Calculations on the gas-phase dissociative ionization e⁻ + Hf(MeCp)2Me(OMe) → Hf(MeCp)2Me⁺ + OCH3 + 2 e⁻ with ωB97M-V//ωB97X-D3(BJ) (remark: not checked against measurements) yield a reaction threshold energy from thermochemistry at 0 K of 10.03 eV.
Calculations on the gas-phase dissociative ionization e⁻ + Ru(cod)(CO)2 → Ru(CO)2⁺ + cod + 2 e⁻ (cod: 1,5-cyclooctadiene) with PBE0-D3(BJ)//ωB97X-D3(BJ) (remark: not checked against measurements) yield a reaction threshold energy from thermochemistry at 0 K of 10.19 eV.
Calculations on the gas-phase dissociative electron attachment e⁻ + SbMe2(SMe) → SbMe2 + SMe⁻ with CCSD(T)//ωB97X-D3(BJ) (remark: not checked against measurements) yield a reaction threshold energy from thermochemistry at 0 K of 0.74 eV.
Calculations on the gas-phase dissociative ionization e⁻ + RhCp(py) → RhCp + pyridine⁺ + 2 e⁻ (py: pyridine) with PBE0-D3(BJ)//ωB97X-D3(BJ) (remark: not checked against measurements) yield a reaction threshold energy from thermochemistry at 0 K of 10.98 eV.
Calculations on the gas-phase dissociative ionization e⁻ + GaF3(OMe2) → GaF2(OMe2) + F⁺ + 2 e⁻ with PBE0-D3(BJ)//ωB97X-D3(BJ) (remark: not checked against measurements) yield a reaction threshold energy from thermochemistry at 0 K of 22.83 eV.
With PBE0-D3(BJ)//ωB97X-D3(BJ), we obtain for the gas-phase dipolar dissociation e⁻ + RuCl2(CO)3 → RuCl2(CO)2⁻ + CO⁺ + e⁻ (remark: not checked against measurements) a reaction threshold energy from thermochemistry at 0 K of 12.20 eV.
Calculations on the gas-phase dissociative ionization e⁻ + VBr3 → VBr2 + Br⁺ + 2 e⁻ with CCSD(T)//ωB97X-D3(BJ) (remark: not checked against measurements; some of this molecule's thresholds have a large triples correction) yield a reaction threshold energy from thermochemistry at 0 K of 14.52 eV.
With ωB97M-V//ωB97X-D3(BJ), we obtain for the gas-phase dissociative electron attachment e⁻ + Co(MeCp)2 → Co(MeCp) + MeCp⁻ (remark: not checked against measurements) a reaction threshold energy from thermochemistry at 0 K of 2.00 eV.
Calculations on gas-phase ion-pair production with cation rearrangement (e⁻ + C3F6 → CF3CCF2⁺ + F⁻ + e⁻) (parent molecule: hexafluoropropene) with B2GP-PLYP-D3(BJ)//ωB97X-D3(BJ) (remark: not checked against measurements) yield a reaction threshold energy from thermochemistry at 0 K of 9.38 eV.
Calculations on neutral loss of OAc on electron ionization of gaseous Rh(NH2)(OAc)2 (products: Rh(NH2)(OAc)⁺ + OAc + 2 e⁻) with PBE0-D3(BJ)//ωB97X-D3(BJ) (remark: not checked against measurements) yield a reaction threshold energy from thermochemistry at 0 K of 10.85 eV.
Calculations on the gas-phase dissociative ionization e⁻ + SiBrI → SiBr⁺ + I + 2 e⁻ with r²SCAN-D4//ωB97X-D3(BJ) (remark: not checked against measurements) yield a reaction threshold energy from thermochemistry at 0 K of 10.35 eV.
Calculations on the gas-phase dissociative ionization e⁻ + C3H8 → nPr⁺ (rearranged) + H + 2 e⁻ (parent molecule: propane) with r²SCAN-D4//ωB97X-D3(BJ) yield a reaction threshold energy from thermochemistry at 0 K of 11.31 eV.
With B2GP-PLYP-D3(BJ)//ωB97X-D3(BJ), we obtain for the gas-phase dissociative ionization e⁻ + SiF(OEt) → SiF + OEt⁺ (rearranged) + 2 e⁻ (remark: not checked against measurements) a reaction threshold energy from thermochemistry at 0 K of 11.25 eV.
With ωB97M-V//ωB97X-D3(BJ), we obtain for the gas-phase electron-impact dissociative ionization TeCl(NH2) + e⁻ → Cl⁺ + Te(NH2) + 2e⁻ (remark: not checked against measurements) a reaction threshold energy from thermochemistry at 0 K of 15.74 eV.
Calculations on the gas-phase ion-pair formation e⁻ + GeMe(CF3) → Ge(CF3)⁺ (rearranged) + CH3⁻ + e⁻ with CCSD(T)//ωB97X-D3(BJ) (remark: not checked against measurements) yield a reaction threshold energy from thermochemistry at 0 K of 10.07 eV.
With B2GP-PLYP-D3(BJ)//ωB97X-D3(BJ), we obtain for dissociative electron attachment to gas-phase CoCl(NH2) yielding Co(NH2)⁻ + Cl (remark: not checked against measurements; an electronic state is unsure) a reaction threshold energy from thermochemistry at 0 K of 3.65 eV.
Calculations on the gas-phase dissociative electron attachment e⁻ + Zr(SiH3)(OMe)3 → Zr(SiH3)(OMe)2 + OCH3⁻ with r²SCAN-D4//ωB97X-D3(BJ) (remark: not checked against measurements) yield a reaction threshold energy from thermochemistry at 0 K of 3.54 eV.
With PBE0-D3(BJ)//ωB97X-D3(BJ), we obtain for the gas-phase dissociative ionization e⁻ + AlBr3(OMe2) → AlBr2(OMe2) + Br⁺ + 2 e⁻ (remark: not checked against measurements) a reaction threshold energy from thermochemistry at 0 K of 16.19 eV.
With r²SCAN-D4//ωB97X-D3(BJ), we obtain for the gas-phase electron-impact dissociative ionization TiClBr + e⁻ → Br⁺ + TiCl + 2e⁻ (remark: not checked against measurements) a reaction threshold energy from thermochemistry at 0 K of 16.17 eV.
Calculations on the gas-phase dissociative electron attachment e⁻ + ZrH2Cl → ZrH2⁻ + Cl with ωB97M-V//ωB97X-D3(BJ) (remark: not checked against measurements; a structure keeps a stray imaginary mode) yield a reaction threshold energy from thermochemistry at 0 K of 4.65 eV.
Calculations on dissociative electron attachment to gas-phase PHBr yielding PBr⁻ + H with ωB97M-V//ωB97X-D3(BJ) (remark: not checked against measurements) yield a reaction threshold energy from thermochemistry at 0 K of 1.78 eV.
With B2GP-PLYP-D3(BJ)//ωB97X-D3(BJ), we obtain for the gas-phase dissociative ionization e⁻ + SnHEt3 → SnEt3⁺ + H + 2 e⁻ (remark: not checked against measurements) a reaction threshold energy from thermochemistry at 0 K of 9.21 eV.
Calculations on the gas-phase dissociative ionization e⁻ + Mo(CO)2(CNMe) → Mo(CO)2⁺ + CNMe + 2 e⁻ (CNMe: methyl isocyanide) with B2GP-PLYP-D3(BJ)//ωB97X-D3(BJ) (remark: not checked against measurements) yield a reaction threshold energy from thermochemistry at 0 K of 9.88 eV.
Calculations on the gas-phase dissociative ionization e⁻ + IF6 → IF5 + F⁺ + 2 e⁻ with CCSD(T)//ωB97X-D3(BJ) (remark: not checked against measurements) yield a reaction threshold energy from thermochemistry at 0 K of 18.19 eV.